| Compound | Symmetry | Theory | Reflectance (450 nm) [%] | Reflectance (550 nm) [%] | Reflectance (633 nm) [%] | Reflectance (650 nm) [%] |
|---|---|---|---|---|---|---|
| Zr3TiCu2 | P4/mmm | r²SCAN | 50 | 56 | 60 | 61 |
| Nb4FeP | P4/mcc | r²SCAN | 58 | 60 | 59 | 59 |
| tetragonal CeMo<sub>2</sub>Si<sub>2</sub>C | P4/mmm | r²SCAN | 49 | 50 | 53 | 53 |
| tetragonal La<sub>2</sub>Ni<sub>4</sub>SbAs<sub>3</sub> | P-4m2 | r²SCAN | 42 | 47 | 46 | 46 |
| Ba2NpRuO6 | Fm-3m | r2SCAN+U | 14 | 11 | 6 | 4 |
| tetragonal LaCuSi<sub>3</sub> | I4mm | r²SCAN | 60 | 62 | 62 | 62 |
| tetragonal La<sub>2</sub>Ni<sub>4</sub>PtGe<sub>3</sub> | P-4m2 | r²SCAN | 41 | 53 | 59 | 58 |
| tetragonal CaRh<sub>2</sub>As<sub>2</sub> | I4/mmm | r²SCAN | 45 | 52 | 53 | 54 |